Computed values

formula  symmetry  case  functional  remark  result
the reaction CO* → C* + O* on Si-terminated Mo3Si(110) precovered with 3.0 CO per nm²  -  1.35 nm² cell  harmonic transition-state theory on optB88-vdW//rev-vdW-DF2  the same calculation in rev-vdW-DF2 missed its lab check on clean surfaces' barriers; any barrier to entering the layer is left out  log₁₀ of the reaction probability per gas-surface collision at 300 °C, without blocking by the layer -6.2
ordered Hf₀.₅Zr₀.₅O₂  #4  Mn on the Hf site (Mn_Hf), chemically ordered alloy  DD-RSH-CAM  this method missed its lab check on levels  full width at half maximum of the emission band at room temperature for electron capture at charge -1 0.88 eV
a-InZnO (In:Zn = 1:2)  -  O atom (bonded to 3 In and 1 Zn at 1.99 to 2.40 Å), quenched, defect-free, sample ID 5  r²SCAN with semicore states  such values missed their lab check; a learned potential made the glass  ¹⁷O C_Q -1.91 MHz
wurtzite GaN with Be on 8.33% of the cation sites and Hf on 8.33% of the cation sites  -  stress-free, one quasi-random Ga40Be4Hf4N48 cell  DFT-PBEsol  not checked against measurements  κ⊥ (static, perpendicular to c, fixed strain) 10.72; static dielectric constant parallel to c at constant strain, ε∥^S 12.55
gaseous Pd(allyl)(OH)  -  name: (allyl)(hydroxo)palladium  G0W0@ωB97X-D3(BJ)//ωB97X-D3(BJ)  not checked against measurements  vertical ionization energy from occupied level 7 (counted from the HOMO, degenerate levels as one) 11.7 eV; vertical ionization energy from occupied level 8 (counted from the HOMO, degenerate levels as one) 12.5 eV; vertical ionization energy from occupied level 9 (counted from the HOMO, degenerate levels as one) 14.3 eV; vertical ionization energy from occupied level 10 (counted from the HOMO, degenerate levels as one) 14.4 eV; vertical ionization energy from occupied level 11 (counted from the HOMO, degenerate levels as one) 15.0 eV; vertical ionization energy from occupied level 12 (counted from the HOMO, degenerate levels as one) 15.8 eV
monoclinic HfO₂  -  pair made of the Cu interstitial and Lu on the Hf site (Cuᵢ–Lu_Hf), charge -1, spin 1/2, about C1 symmetry, nucleus: Cu with 4 O at 1.96 to 2.34 Å, 3 Hf at 2.59 to 2.74 Å and 1 Lu at 2.64 Å, part of the defect and with the most spin  PBEsol on HSE06 geometries  not checked against measurements; this charge is never the stable one  CQ(⁶³Cu) -32.2 MHz
amorphous InGaZnO4 (cooled at 3 K/ps)  -  Zn atom (bonded to 4 O and 1 H; to 4 O without the defect; 1.73 Å from the defect) at an O vacancy holding one H (charge -1; as H on metal; the missing O was bonded to 1 In, 1 Ga and 1 Zn; nearest metals Zn at 1.7 Å, In at 2.0 Å, Ga at 2.6 Å, Ga at 3.4 Å and Ga at 3.6 Å)  LAK on r²SCAN geometries  such values missed their lab check; a learned potential made the glass; metals trap two of the electrons, and in HSE06 such forms are almost never as stable as charge +1  ⁶⁷Zn C_Q 19.1 MHz
OH-terminated α-cristobalite SiO₂(101) with 4.9 single Si-OH groups per nm²  -  band of the Si-O stretch of OH bonded to Si (mixed with the motion of the slab's own bonds; the lower in wavenumber of 2 such; 2 modes per cell) at the reacting site after the step O-H* + SiMe2(NMe2)2 → O-SiMe2(NMe2)* + HNMe2, lateral cell size 1.6 nm²  r²SCAN+rVV10  such values missed their lab check in r2SCAN+rVV10; the product may have lower forms  ω_harm (intensity-weighted mean) 911 1/cm; harmonic frequency of the deuterated isotopologue (D replacing H) 919 1/cm
clean (110) surface of molybdenum  -  O atom (bonded to C, and to 2 Mo of the surface) of intact adsorbed HCHO, coverage 0.89 × 10¹⁴ cm⁻²  r²SCAN+rVV10  -  r(O-C) 1.43 Å; minimum O–Mo bond distance to the substrate 2.07 Å; longest O–Mo(surf) bond length 2.20 Å; height above the topmost non-hydrogen atom of the adsorbate-free surface 1.7 Å
CH₃N(CH)CH₂* dissociation to CH₃N(CH)CH* + H* on the RuAl(110) surface exposing both Al and Ru  -  -  r²SCAN+rVV10//rev-vdW-DF2  not checked against measurements; the slab's lower magnetic state isn't used  reaction energy E_rxn, non-interacting separate adsorbates -0.58 eV
2H-MoTe₂ (P63/mmc) with a substitutional Ta_Mo density of 2.6×10²⁰ cm⁻³ (2% of the Mo sublattice)  -  neutral dopants periodically arranged in the layered bulk, cell fixed to the undoped r2SCAN+rVV10 one, spin-orbit interaction omitted  r²SCAN on r²SCAN+rVV10 geometries  the same calculation in HSE06 missed its lab check; the sampled k-points may miss some valleys  Drude effective mass of the pure host with as many valence-band holes on a homogeneous negative background 1.31 m_e; ħω_p (unscreened, undoped host with jellium background, equal hole density) 0.523 eV
a-InGaO (In:Ga = 1:5)  -  Ga atom (bonded to 5 O at 1.91 to 2.05 Å), quenched, defect-free, sample ID 3  LAK on r²SCAN geometries  such values missed their lab check; a learned potential made the glass  ⁷¹Ga quadrupolar coupling constant C_Q 22.0 MHz
the aqueous cleavage of the Si-O bond of Si(OH)3-OH by OH⁻ with N(CH3)4⁺  -  3 further explicit waters, etchant at 1 mol/L, its parts already together, associative path  PBE0-D3(BJ)/SMD//B3LYP-D4  this method missed its lab check  effective activation Gibbs energy at 25 °C (maximum rise above the lowest preceding minimum, reactants included) 55.8 kJ mol⁻¹; log10 k (Eyring, per bond, k in s⁻¹, 25 °C, 1 M preassociated etchant) 3.0
adsorbate-free monoclinic ZrO₂(-111) surface  -  ordered monolayer of the phosphonic acid C6H6F9O3P (R-PO(OH)2 → RPO3H* + H*, R = 1H,1H,2H,2H-perfluorohexyl, H* on a surface anion)  r²SCAN+rVV10 on rev-vdW-DF2 geometries  not checked against measurements; a small difference, which magnifies errors; at one density or more, protons moved, so the layer isn't quite the equation's product  differential reaction energy per molecule from 2.25 to 3.38 molecules/nm² (negative = favorable) -2.8 eV
Ir(111) surface with a 1/4 ML (2×2) oxygen overlayer in fcc hollow sites  -  intact adsorbed GaCl3, coverage 0.98 × 10¹⁴ cm⁻²  r²SCAN on r²SCAN+rVV10 geometries  at best metastable, as a reacted form is lower  work function after adsorption 6.15 eV
reaction Ti(CH3CH(CH3)O)2* + H* → Ti(CH3CH(CH3)O)* + CH3CH(CH3)OH* on Si/Ti-terminated C54-TiSi2(131) (axes a < b < c)  -  -  RPBE//rev-vdW-DF2  this method puts whole depositions too far uphill  reaction energy E_rxn, non-interacting separate adsorbates 1.44 eV
gaseous Si(iPr)4  -  name: tetraisopropylsilane  binary-encounter-Bethe (BEB) theory on G0W0 levels//ωB97X-D3(BJ)  not checked against measurements  electron impact energy at maximum σ_ion 70 eV
fluorinated wurtzite ZnO(0001), with 5.6 bridging F per nm²  -  surface Zn atom (bonded to 3 O, and to Cl of the adsorbate; 1.1 Å below the adsorbate-free surface's top heavy atom; one of 3 alike) beside reacted SiMe3Cl (split into C3H9FSi (with F from the slab, with no bond to the surface) and Cl (on Zn)), coverage 0.92 × 10¹⁴ cm⁻²  r²SCAN ΔSCF on r²SCAN+rVV10 geometries  its lab check passed, but had no case like this; the slab has an unscreened polarization field; the slab's own field lowers the top's lines by roughly 0.2 eV against the substrate's; its calibration, in a metal, may not carry over; other products may be lower  Zn 2p3/2 binding energy (referenced to the vacuum level of the adsorbate-free surface, calibrated to one measured line) 1027.30 eV
gaseous MnS  -  name: manganese monosulfide  binary-encounter-Bethe (BEB) theory on Hartree-Fock orbitals with an ωB97M-V threshold  not checked against measurements; its ionization threshold is unsure  electron-impact ionisation rate coefficient for Maxwellian electrons at kT = 2 eV 9.9e-16 m³/s
Ru(0001), with a quarter layer of O in hcp hollows (2×2)  -  reaction TiCl4 → TiCl3* + Cl* (dissociative adsorption), 1.01 nm² cell  r²SCAN+rVV10  the product has a lower form  change in the product's energy relative to the separated reactants on including ZPE 0.02 eV
S diffusion along the Σ3 (111)[1-10] symmetric tilt grain boundary in fcc Rh  -  -  RPBE  the same calculation in r2SCAN missed its lab check  S_Rh–V_Rh pair migration barrier along [1-10] 1.07 eV; S_Rh–V_Rh pair migration barrier along [11-2] 1.07 eV; migration activation energy Em of interstitial(cy) S parallel to [1-10] 1.35 eV; migration activation energy Em of interstitial(cy) S parallel to [11-2] 1.35 eV
interstitial Sb in PSG, P/Si = 0.125  -  total cell charge +3, mean over cells of the lowest-energy site  DFT-r2SCAN  the glass is a bond-switching model  atoms-in-molecules (AIM) charge on Sb 2.13 e; net spin moment 0.0 μB
reaction Sc(CH3NCH2)* → Sc* + CH3NCH2* on Sc/Si-terminated ScSi(010) (axes c < a < b)  -  -  harmonic transition-state theory on rev-vdW-DF2  this method missed its lab check on barriers  log10 k_fwd (s⁻¹) at 200 °C -5.8; log10 k_fwd (s⁻¹) at 300 °C -2.4; log10 k_fwd (s⁻¹) at 400 °C 0.0; 300 °C reverse rate constant per site at unit coverages, log10(k/s⁻¹) 10.6
bond scission of adsorbed POF₃ that gives PF₂O* and F* on platinum (111)  -  -  rev-vdW-DF2  not checked against measurements  reaction energy E_rxn, non-interacting separate adsorbates 0.19 eV
oxygen vacancy near the GeO₂/Ge(001) interface  -  0.6 Å into the amorphous GeO2 from interface 1, total charge 0, reaction: among the atoms of Ge-Ge + HCl, a step that breaks Ge-Ge and O-H and forms Ge-Cl, Ge-O, Ge-H and Ge-O  RPBE  one path at one site in one model; may include a change elsewhere in the stack; not checked against measurements  energy of the initial state with respect to the neutral site plus free HCl 1.49 eV; EFS − E(site⁰) − E(HCl, gas) 0.11 eV
interstitial nitrogen near the interface between amorphous SiO₂ and the underlying amorphous InGaZnO₄  -  1.8 Å into the amorphous InGaZnO4 from interface 2, bonded to 1 Ga + 2 O at charge +3, bonded to 1 In + 1 O + 1 Si + 1 Zn at charge -1  DFT-r2SCAN  one site in one model; not converged with the cell's size; the same calculation in HSE06 missed its lab check  disproportionation energy U_eff for 2 D^q → D^(q+1) + D^(q−1), q = +2 0.23 eV; disproportionation energy U_eff for 2 D^q → D^(q+1) + D^(q−1), q = +1 0.47 eV
bare (110) surface of rutile GeO₂  -  etch step *OH + *OH → *O + H2O(g) (H2O forming from OH and a neighbouring OH; once the site has reacted with 2 HF), periodic slab with a lateral area of 1.07 nm²  r²SCAN+rVV10  not checked against measurements; a better way to the gas may need less; sensitive to the slab's thickness; the initial surface may have a lower form  effective activation energy Ea,eff (largest rise from any state to any subsequent state, desorption included) 3.45 eV
one He atom on free-standing pristine monolayer 1H-MoSe2  -  in its well within the opening  rev-vdW-DF2 on r²SCAN+rVV10 geometries  -  largest antiparallel local magnetic moment (magnitude, within the PAW sphere) 0.59 μB; largest on-site moment in the PAW sphere, magnitude 0.59 μB
amorphous Ga-Zn oxide (Ga:Zn = 1:1)  -  O atom (bonded to 2 Ga and 1 Zn; 2.95 Å from the defect) at an O vacancy holding one H (charge +1; as H on metal; the missing O was bonded to 1 Ga and 2 Zn; nearest metals Ga at 1.7 Å, Zn at 2.0 Å, Zn at 2.2 Å, Zn at 2.9 Å and Zn at 3.8 Å)  HSE06 on r²SCAN geometries  such values missed their lab check; a learned potential made the glass  ¹⁷O C_Q 4.82 MHz
Al₀.₇₅Sc₀.₂₅N in the sodium chloride structure with Hf occupying 2.08% of the cation positions and C occupying 2.08% of the anion positions  -  fully relaxed Al₃₅Sc₁₂HfCN₄₇ supercell, one special quasi-random structure  DFT-r2SCAN  not checked against measurements  a-axis length 4.194 Å
O vacancy near the interface of SiO₂ on Si₀.₇₅Ge₀.₂₅(001) strained to Si  -  2.0 Å into the amorphous SiO2 from interface 1, total charge 0, reaction: Si-Si + NH3 → Si-NH2 + H-Si  DFT-r2SCAN  one path at one site in one model; an end point may not be fully relaxed; may include a change elsewhere in the stack; more than one step, with one saddle converged; not checked against measurements  Ea (forward) 0.90 eV
α-Al₂O₃  -  pair made of Ca on the Al site and C on the O site (Ca_Al–C_O), charge 0, spin 1/2, about C1 symmetry, nucleus: O with 4 Al at 1.85 to 1.96 Å, 2.58 Å from the atom with the most spin  PBEsol on HSE06 geometries  this charge is never the stable one  isotropic hyperfine parameter a for ¹⁷O -21.9 MHz; ¹⁷O dipolar hyperfine coupling T (A∥ = a_iso + 2T) -7.71 MHz; ¹⁷O quadrupole coupling constant 2.37 MHz; integrated spin magnetization in the atom's Voronoi volume 0.049 electrons